Simulation summary

1. freestanding (111)-oriented monoclinic HfO2 (P21/c) thin film with a thickness of 5 cation layers, with 3 NH3 taken up on each face per 49 Å² cell: r2SCAN on r2SCAN+rVV10 geometries (remark: not checked against measurements; sensitive to the arrangement of H) size of the vacuum-level shift from one face to the other 0.01 eV